Crystal & Symmetry & Case & Method & Result & experiment \\
\hline
hexagonal Er₅Ge₃N & #193 & - & r²SCAN+rVV10 & theoretical density 9.55 g/cc; signed distance to the hull of all other phases (positive above) 8 meV per atom; density of states at the Fermi energy 0.09 per eV per atom & - \\
Ti2NbSi & Cmcm & - & r2SCAN & theoretical density 5.52 g/cc; signed distance to the hull of all other phases (positive above) 26 meV per atom; E_coh per atom 5.63 eV atom⁻¹; density of states at the Fermi energy 0.66 per eV per atom & - \\
hexagonal NpPuB₄ & #191 & - & r2SCAN & theoretical density 12.58 g/cc; signed distance to the hull of all other phases (positive above) 13 meV per atom; E_coh per atom 5.91 eV atom⁻¹; density of states at the Fermi energy 0.52 per eV per atom & - \\
tetragonal CsTlSe₂ & #140 & - & r2SCAN & theoretical density 5.90 g/cc; E_coh per atom 2.78 eV atom⁻¹ & - \\
CuAu-I-type MnPd & - & - & r2SCAN & theoretical density 9.09 g/cc; signed distance to the hull of all other phases (positive above) -79 meV per atom; E_coh per atom 4.21 eV atom⁻¹; density of states at the Fermi energy 0.12 per eV per atom & - \\
tetragonal Hf₄IrAg & #123 & - & r2SCAN & theoretical density 14.30 g/cc; signed distance to the hull of all other phases (positive above) 53 meV per atom; E_coh per atom 6.31 eV atom⁻¹; density of states at the Fermi energy 0.51 per eV per atom & - \\
wurtzite-derived magnesium germanium nitride & - & - & r2SCAN & theoretical density 4.42 g/cc; signed distance to the hull of all other phases (positive above) -255 meV per atom; E_coh per atom 4.53 eV atom⁻¹ & density = 4.41 g/cm³ (X-ray density, X-ray powder diffraction) \\
orthorhombic SmVSb₃ & #57 & - & r2SCAN & theoretical density 7.56 g/cc; signed distance to the hull of all other phases (positive above) 14 meV per atom; density of states at the Fermi energy 0.37 per eV per atom & - \\
hexagonal Na₂O₂ (sodium peroxide) & #189 & - & r2SCAN & theoretical density 2.67 g/cc; signed distance to the hull of all other phases (positive above) -72 meV per atom; E_coh per atom 3.16 eV atom⁻¹ & density = 2.6 g/cm³ (hexagonal) \\
hexagonal KCuTe & #194 & - & r2SCAN & theoretical density 4.46 g/cc; signed distance to the hull of all other phases (positive above) -6 meV per atom; E_coh per atom 3.05 eV atom⁻¹ & - \\
orthorhombic Ca₂VO₃ & #71 & - & r²SCAN+U & theoretical density 3.82 g/cc; signed distance to the hull of all other phases (positive above) 126 meV per atom & - \\
tetragonal SrScGe & #139 & NM calculation & r2SCAN & theoretical density 4.15 g/cc; E_coh per atom 3.93 eV atom⁻¹; density of states at the Fermi energy 0.268 per eV per atom & - \\
orthorhombic Li₄SnSe₄ & #62 & - & r²SCAN+rVV10 & theoretical density 3.78 g/cc; signed distance to the hull of all other phases (positive above) -2 meV per atom; E_coh per atom 3.41 eV atom⁻¹ & density = 3.791 g/cm³ (orthorhombic, single crystal, calculated from X-ray cell) \\
hexagonal Fe₃Ni₁₃ & #187 & - & r2SCAN & theoretical density 8.97 g/cc; signed distance to the hull of all other phases (positive above) 20 meV per atom; E_coh per atom 4.73 eV atom⁻¹; density of states at the Fermi energy 0.74 per eV per atom & - \\
monoclinic Ba₃SrI₈ & #6 & - & r2SCAN & theoretical density 4.93 g/cc; signed distance to the hull of all other phases (positive above) 10 meV per atom; E_coh per atom 3.54 eV atom⁻¹ & - \\
orthorhombic Mn₅Co & #65 & - & r2SCAN & theoretical density 6.80 g/cc; signed distance to the hull of all other phases (positive above) 52 meV per atom; E_coh per atom 3.54 eV atom⁻¹; density of states at the Fermi energy 0.66 per eV per atom & - \\